{"formula": "the gas-phase reaction TiMe4 + NH3 → TiMe3(NH2) + CH4", "xc": "r²SCAN-D4//PBE0-D3(BJ)", "remark": "not checked against measurements; the barrier from the reactants' complex may be much higher", "enthalpy of activation at 298 K (one step, relative to separated reactants) [kJ/mol]": 43.2}
{"formula": "the gas-phase dissociative ionization e⁻ + ZrCl4(C2H4) → ZrCl4⁺ + C2H4 + 2 e⁻", "xc": "ωB97M-V//ωB97X-D3(BJ)", "remark": "not checked against measurements", "thermochemical threshold at 0 K [eV]": 11.51}
{"formula": "WCl3 on the (110) surface of tungsten", "xc": "detailed balance with unit sticking on optB88-vdW//rev-vdW-DF2", "remark": "the same calculation in rev-vdW-DF2 missed its lab check on binding energies; some starts fell apart, so it may be short-lived", "log10 k_des (s⁻¹) at 200 °C": -41.0, "log10 k_des (s⁻¹) at 300 °C": -30.7, "log10 k_des (s⁻¹) at 400 °C": -23.5}
{"formula": "the gas-phase dissociation SeCl3 → SeCl2 + Cl", "xc": "B2GP-PLYP-D3(BJ)//ωB97X-D3(BJ)", "remark": "not checked against measurements", "dissociation energy at 0 K [eV]": 1.06}
{"formula": "cuprite Cu2O", "case": "Ru interstitial (Ru_{i})", "xc": "r²SCAN", "nearest-neighbor Ru-O distance (charge state -1) [Å]": 2.05}
{"formula": "interstitial Ru in a-C:H (36 at.% H)", "case": "cell average, taking the minimum-energy configuration from each cell", "xc": "DD-PBE0 on r²SCAN geometries", "remark": "not checked against measurements; the glass is a bond-switching model; inside a band", "double donor level (2+/1+) above Ev [eV]": -0.44}
{"formula": "hydroxyl-terminated α-Al2O3(0001), 15.3 bridging OH per nm²", "case": "reaction (O)2AlCl* + H2O → (O)2Al(OH)* + HCl (co-reactant's ligand exchange; following O-H* + AlCl3 → O-AlCl2* + HCl and then O-H* + O-AlCl2* → (O)2AlCl* + HCl; the grafted Al is bonded to two O and one OH of the surface), 1.37 nm² slab cell", "xc": "rev-vdW-DF2//r²SCAN+rVV10", "remark": "not checked against measurements", "binding energy before reaction (negative if bound) [eV]": -0.63, "E_rxn (separated products vs. separated reactants) [eV]": 0.50, "reaction energy from separated reactants to adsorbed products, before desorption [eV]": -0.15, "energy of desorption of the gaseous product [eV]": 0.65}
{"formula": "isolated neutral V–Zn atom pair", "case": "lowest state found, head-on (180° c.m. scattering), c.m. energies", "xc": "scalar-relativistic LDA", "remark": "not checked against measurements", "r_min at 1000 eV [Å]": 0.522, "r_min at 3000 eV [Å]": 0.3641}
{"formula": "triclinic Ge4Se3S", "sg": "P-1, No. 2", "case": "Cu-on-Ge substitution (Cu_{Ge}), ordered alloy, host site 2i (neighbors: 1 × S, 2 × Se, ⟨d⟩ = 2.53 Å)", "xc": "DD-RSH-CAM", "nearest-neighbor Cu-S distance (charge state -1) [Å]": 2.27, "off-center distance of the Cu dopant, charge state -1 [Å]": 0.84}
{"formula": "the reaction MoH2Cp2* → MoH2(cyclo[CCHCHCHCH])(Cp)* + H* on Si-terminated tetragonal MoSi2(112) precovered with 15.7 Si per nm²", "case": "1.65 nm² cell", "xc": "RPBE//rev-vdW-DF2", "remark": "the surface itself rearranges; the layer rearranges into a lower form than its reference; an adsorbed state may be short-lived; the barrier may be far too high, as the path may not begin at the reactant's lowest pose; the search may have missed a lower arrangement of the layer; the layer is metastable", "Ea from the adsorbed reactant [eV]": 2.38}
{"formula": "the gas-phase dissociation HfCl(OH) → Hf(OH) + Cl", "xc": "PBE0-D3(BJ)//ωB97X-D3(BJ)", "remark": "not checked against measurements; the spin-orbit correction may lower a closed shell slightly too much", "dissociation energy at 0 K [eV]": 5.09}
{"formula": "H2 adsorbed on Ru(0001) precovered with 1.3 (EtCp) per nm²", "case": "1.59 nm² cell", "xc": "rev-vdW-DF2", "remark": "this method missed its lab check on clean surfaces; an adsorbed state may be short-lived; it may split as it lands; the clean surface's cell may differ in width", "coverage-induced change in adsorption energy from the clean surface (positive if weaker) [eV]": 0.03}